DFT results

Task: estimate the RPBE on r2SCAN geometries result for the hafnium monovacancy at a (111) CTB (coherent twin boundary) centered on a cation layer in HfN (space group Fm-3m, #225) (remark: not checked against measurements; the reference site may not be converged).
Answer: segregation energy at the site closest to the fault plane (negative = bound) 1.066 eV and E_seg at the most stable site near the fault, negative for binding 0.258 eV

Q: What does r2SCAN (VASP) give for substitutional Sc solute on the Ag site at a coherent (111) twin boundary in Ag (space group Fm-3m, #225) (remark: not checked against measurements)?
A: The segregation energy at the site closest to the fault plane (negative = bound) is 0.003 eV and the E_seg at the most stable site near the fault, negative for binding is -0.004 eV.

Task: estimate the RPBE on rescaled rev-vdW-DF2 geometries result for the Sc_Ni substitutional defect in the first atomic layer of the Ni-terminated δ-Ni2Si(100) surface (indexed with b < a < c) (remark: the same calculation in rev-vdW-DF2 missed its lab check on pure metals).
Answer: segregation energy relative to the equivalent site 4.4 Å below the surface (negative if this site is favored) -0.97 eV